Simulation summary

According to PBEsol, neutral Ta_Hf (3-fold site) in rhombohedral C3Hf2Ta2 (space group #160) (pure-element reservoirs, 28-atom supercell) has a formation energy of 0.33 eV. At the HSE06 level, a (100)-oriented surface of tetragonal Pd2SnTi (space group #139) (4.3 Å thin film) shows a density of states within about 0.2 eV of the Fermi level of 0.436 states/eV per atom. At the r²SCAN level, a (110)-oriented surface of tetragonal PS4Sc4 (space group #87) (5.8 Å thin film) shows a work function of 3.65 eV. At the PBEsol level, orthorhombic BrCl2IPdRb2 (space group #38) shows a formation energy of -1.33 eV/atom. At the r²SCAN level, a (110)-oriented surface of tetragonal Al2GeS (space group #122) (7.9 Å thin film) shows an electron affinity of 4.15 eV. According to vdW-DF3-opt2, the (101) surface of Sc3CuAl2 (space group P4/mmm) (12.3 Å film) has a computed band gap of 0.00 eV. At the PBEsol+DMFT level, infinite-layer CaCuO2 shows a largest lasting moment of a d shell in the paramagnet of 0.222 μB and a largest instantaneous moment of a d shell of 0.788 μB. At the PET-MAD-S 1.6 (machine-learned potential) level, hexagonal B6Hf2Nb (space group #191) shows an elastic constant C44 of 223.0 GPa, a highest zone-centre vibration of the computed cell of 747.5 cm⁻¹, a Poisson's ratio (Hill average) of 0.146, a longitudinal speed of sound in a polycrystal of 6.938 km/s, a transverse speed of sound in a polycrystal of 4.468 km/s and an elastic Debye temperature of 685.6 K.